Calculated properties

the monoclinic GeSiN₂O (010) surface (No. 9) (d_slab = 8.5 Å) was studied in DFT-LDA, where its electron affinity equals 4.42 eV.